r2SCAN predicts that magnesium solute at the Σ9 (114)[1-10] coincidence-site-lattice symmetric tilt boundary in bcc tungsten (one solute per 0.85 nm² of boundary area) (remark: not checked against measurements) has a free-surface segregation energy from a substitutional site in bulk W (negative if bound) (solute at its most stable site on either fracture surface) of -2.75 eV.